Simulation summary

We ran transition-state theory on rev-vdW-DF2//r²SCAN+rVV10 on the etch step (*Ge)2GeI2 → the surface without it + GeI2(g) (GeI2 leaving; once the site has reacted with 1 HI) on Ge(111) capped by a monolayer of H, one on each topmost Ge (1.25 nm^2 surface supercell) (remark: r2SCAN+rVV10 missed its lab check on barriers; the products lie above the transition state; the saddle may be that of another motion) and found that its log10 of the rate constant of crossing the barrier in s⁻¹ (25 °C) is -1.1, its log10 of the rate constant of crossing the barrier in s⁻¹ (250 °C) is 5.4 and its log10 of the rate constant of crossing the barrier in s⁻¹ (600 °C) is 8.9.
When a Si atom (bonded to 1 F at 1.58 Å and 3 O at 1.60 to 1.63 Å; bonded to the added F; 1.9 Å into the amorphous SiO2 from the interface) at a regular Si-Si bond with added 2 F (charge 0; 1.1 Å into the amorphous SiO2 from the interface) in a stack of SiO2/Si(001) is calculated with PBEsol ΔSCF on HSE06 geometries (remark: atoms' shifts narrowly missed their lab check; one small model of the interface; atoms move off their sites; the frozen core made Si's shifts 12% too large in test molecules), the core-level Si 2p binding-energy shift (relative to the same atom without the defect) is 1.25 eV, the initial-state part of the Si 2p shift (relative to the same atom without the defect) is 0.42 eV and the final-state (screening) part of the Si 2p shift (relative to the same atom without the defect) is 0.83 eV.
When the (C_Si + H_i) complex in zinc blende carborundum (3C polytype, charge +1, C3v symmetry, local vibrational mode: the 3rd highest of 4, mostly of atoms other than the defect's H and C, in a phonon gap) is calculated with DFT (r2SCAN) (remark: its lab check passed, but had no case like this), the harmonic wavenumber is 671 cm-1 and the harmonic wavenumber (90-site cell, one k-point) is 670 cm-1.
When the band of the symmetric Si-C stretch of CH3 bonded to Ru and Si (one mode per cell) at the reacting site before the step SiMe3* → SiMe2* + Me* (earlier: SiMe3(NMe2) dissociates at its bond to NMe2) on bare Ru(0001) surface (supercell cross-section 1.0 nm²) is calculated with DFT (PBEsol) (remark: such values missed their lab check in r2SCAN+rVV10), the harmonic wavenumber is 560 cm-1.
When an O atom (bonded to 2 In and 1 Zn; to 3 In and 1 Zn without the defect; 1.60 Å from the defect) at an O vacancy (charge +2; the missing O was bonded to 3 In and 1 Zn; nearest metals In at 2.3 Å, In at 2.5 Å, In at 2.6 Å, In at 2.8 Å and Zn at 2.9 Å) in non-crystalline In-Zn oxide of metal composition In:Zn = 2:1 is calculated with DFT (r2SCAN) (remark: not checked against measurements; a learned potential made the glass; includes a lasting rearrangement of the glass; without the cell's charged background, about 0.2 eV higher per unit of positive charge; with the core hole its sign may differ), the initial-state O 1s binding-energy shift (relative to its element's mean in the defect-free film) is 0.09 eV and the initial-state O 1s binding-energy shift (relative to the same atom without the defect) is 0.11 eV.
We ran LAK on r²SCAN geometries on an O atom (bonded to 3 Ga; 3.59 Å from the defect) (the lower in coupling of 2 such) at interstitial H (charge -1; as a hydroxyl; nearest metals Ga at 2.4 Å, Ga at 2.5 Å, Ga at 2.7 Å, Ga at 2.9 Å and Ga at 3.2 Å) in amorphous-phase Ga2O3 (remark: such values missed their lab check; a learned potential made the glass; metals trap two of the electrons; includes a lasting rearrangement of the glass) and found that its quadrupole coupling C_Q of ¹⁷O is -4.83 MHz.
We ran LC-ωPBE-D3(BJ)/SMD//B3LYP-D4 with no outer waters on the aqueous conversion of [Pb(H3SiO4)2(H2O)2] (distorted seesaw, singlet, ligand bound by 2 O, protonated at O ×6) to [Pb(H3SiO4)(H4SiO4)(OH)(H2O)] (seesaw, singlet, ligand bound by 1 O and 1 OH, protonated at O ×6 and coordinated O) (balanced by liquid water; ligand, in any protonation state: silicate) (remark: not checked against measurements) and found that its standard Gibbs energy change at 25 °C is 7.5 kJ/mol.
When HCOOH* → HCO* + OH* on N(CH3)2-precovered Mo(321) (3.6 N(CH3)2/nm²) (cell cross-section 1.11 nm^2) is calculated with harmonic transition-state theory on RPBE//rev-vdW-DF2 (remark: any barrier to entering the layer is left out; only an estimate, as no saddle converged), the log10 of the reaction probability per collision from the gas (300 °C, if the layer doesn't block it) is -5.0.
We ran ωB97X-D3(BJ) on the precursor complex in the gas-phase ligand metathesis of HfH3F with AlH3 giving HfH4 and AlH2F (spin singlet) and found that its H-Al Mayer bond order (additional bond between the two reactants) is 0.62 and its total Hirshfeld charge on the first reactant's atoms is -0.10 e.
We ran DFT (r2SCAN) on a Zn atom (bonded to 4 O; 3.19 Å from the defect) at an O vacancy with one H 2.3 Å away (charge -1; as H on metal; the missing O was bonded to 1 In and 2 Ga; the metals nearest to the vacant site are Ga at 1.7 Å, In at 1.7 Å, Ga at 2.2 Å, Zn at 3.2 Å and In at 3.2 Å) in a-In–Ga–Zn–O with cation ratio In:Ga:Zn = 2:1:1 (remark: such values missed their lab check; a learned potential made the glass; it may ionize in a larger cell; metals trap two of the electrons, and in HSE06 such forms are almost never as stable as charge +1; the sign means little, as η is near 1) and found that its quadrupole coupling C_Q of ⁶⁷Zn is -26.0 MHz and its field-gradient asymmetry η is 0.97.
When the gas-phase reaction Cu(hfac)(NCMe) → Cu(hfac) + MeCN (NCMe: acetonitrile, hfac: hexafluoroacetylacetonato) is calculated with a collision-limit estimate on CCSD(T)//PBE0-D3(BJ) (remark: not checked against measurements), the log10 of an upper bound on the high-pressure rate constant in s⁻¹ (200 °C) is 1.9, the log10 of an upper bound on the high-pressure rate constant in s⁻¹ (300 °C) is 4.5 and the log10 of an upper bound on the high-pressure rate constant in s⁻¹ (400 °C) is 6.4.
When a C atom (bonded to 1 O at 1.52 Å and 3 Si at 1.89 to 1.93 Å; 2.1 Å from the defect's centre; 0.3 Å into the 4H-SiC from the interface) at interstitial H (charge +1; 1.3 Å into the amorphous SiO2 from the interface) in a stack of SiO2 on 4H-SiC(1-100) is calculated with PBEsol ΔSCF on HSE06 geometries (remark: atoms' shifts narrowly missed their lab check; one small model of the interface), the core-level C 1s binding-energy shift (relative to the mean line inside the 4H-SiC without the defect) is 2.63 eV, the initial-state part of the C 1s shift (relative to the mean line inside the 4H-SiC without the defect) is 2.30 eV and the final-state (screening) part of the C 1s shift (relative to the mean line inside the 4H-SiC without the defect) is 0.33 eV.
We ran LAK on r²SCAN geometries on an In atom (bonded to 5 O; 3.62 Å from the defect) at an O vacancy holding one H (charge +1; as H on metal; the missing O was bonded to 3 Ga; nearest metals Ga at 1.8 Å, Ga at 2.0 Å, Ga at 2.5 Å, Ga at 3.4 Å and In at 3.6 Å) in a-In–Ga–Zn–O with cation ratio In:Ga:Zn = 1:4:1 (remark: such values missed their lab check, which had only other elements; a learned potential made the glass) and found that its quadrupole coupling C_Q of ¹¹⁵In is 264 MHz.
When Si on Y's site next to interstitial O in cubic Y2O3 (Ia-3) (in its lowest form at each charge) is calculated with hybrid DFT (HSE06) (remark: the pair may not be bound; not checked against measurements), the change in formation energy at a hydrostatic volume change of -1.5% (charge -3, Fermi level at the valence band top) is 141 meV, the change in formation energy at a hydrostatic volume change of +1.5% (charge -3, Fermi level at the valence band top) is -148 meV, the change in formation energy at -2% biaxial strain in the (001) plane in the most favourable orientation (charge -3, Fermi level at the valence band top) is 34 meV, the change in formation energy at +2% biaxial strain in the (001) plane in the most favourable orientation (charge -3, Fermi level at the valence band top) is -489 meV, the change in formation energy at -1% strain under uniaxial stress along [110] in the most favourable orientation (charge -3, Fermi level at the valence band top) is -46 meV and the change in formation energy at +1% strain under uniaxial stress along [110] in the most favourable orientation (charge -3, Fermi level at the valence band top) is -143 meV.
When the (B_Si + Mg_Si) complex in beta-trisilicon tetranitride (P6_3/m, hexagonal) (energetically preferred configuration in each charge state) is calculated with hybrid DFT (HSE06) (remark: the pair may not be bound; the supercell may bias an open shell's anisotropy; not checked against measurements), the transition level above the valence band top at a hydrostatic volume change of -1.5% (-2/-3) is 2.657 eV, the transition level above the valence band top at a hydrostatic volume change of +1.5% (-2/-3) is 2.613 eV, the transition level above the valence band top at -2% biaxial strain in the (001) plane (-2/-3) is 2.614 eV, the transition level above the valence band top at -1% strain under uniaxial stress along [100] in the most favourable orientation (-2/-3) is 2.642 eV and the transition level above the valence band top at +1% strain under uniaxial stress along [100] in the most favourable orientation (-2/-3) is 2.636 eV.
We ran DD-PBE0 on interstitial O in loosely packed, low-density amorphous InGaZnO4 (4.75 g/cm³) (electron chemical potential at the CBM, ½O2 as the reservoir) (remark: a learned potential made the glass; not checked against measurements, and a related check on crystals missed) and found that its standard deviation over sites of the formation energy (charge -2) is 0.38 eV.